ωB97M-V//ωB97X-D3(BJ) gives gaseous InH3(OMe2) (name: (dimethyl ether)trihydridoindium) (remark: not checked against measurements; DFT may falsely share the charge between the ion's pieces) an adiabatic ionisation energy to the rearranged cation of 8.57 eV.
transition-state theory on r2SCAN+rVV10 predicts that the etch step (*Ge)2(*GeH)GeH + HF(g) → (*Ge)2(*GeH)GeF + H2(g) (HF replacing H) on Ge(100)-(2×1), with one H on each dimer atom (1.28 nm² cell) (remark: this method missed its lab check on barriers) has a base-10 logarithm of the reaction rate in s⁻¹ per unoccupied site, starting from the gaseous reactant at 1 Torr and 25 °C of -15.6, a base-10 logarithm of the reaction rate in s⁻¹ per unoccupied site, starting from the gaseous reactant at 1 Torr and 250 °C of -7.3, a base-10 logarithm of the reaction rate in s⁻¹ per unoccupied site, starting from the gaseous reactant at 1 Torr and 600 °C of -2.7, a log10 of the forward rate constant (s⁻¹) at 25 °C, starting from the adsorbed reactant of -10.3 and a log10 of the forward rate constant (s⁻¹) at 250 °C, starting from the adsorbed reactant of -0.5.
r²SCAN gives the Σ11 (113)[1-10] symmetric tilt grain boundary in rock-salt TiN (remark: not checked against measurements) a work of separation (W_sep) of 2.55 J/m².
rev-vdW-DF2//r2SCAN+rVV10 gives HfCp(NMe2)3 adsorbed on α-quartz SiO2(0001) with 9.7 geminal silanols per nm² (coverage 0.70 per nm², intact) (remark: the same calculation in r2SCAN+rVV10 missed its lab check; at best metastable, as a reacted form is lower in r2SCAN+rVV10) an adsorption energy, defined as E(adsorbate/surface) − E(surface) − E(free adsorbate) of -0.66 eV.